| crystal | symmetry | system | method | result | observed |
|---|---|---|---|---|---|
| In4Ga4SeS3Te4 | - | sheet | PET-MAD-S 1.6 (machine-learned potential) | formation energy -0.55 eV per atom | - |
| hcp Y | P63/mmc | (11-20) surface, 5.4 Å film | rev-vdW-DF2 | calculated band gap 0.00 eV | bulk Y (α, P63/mmc): band gap 0 eV (a metal, no gap) |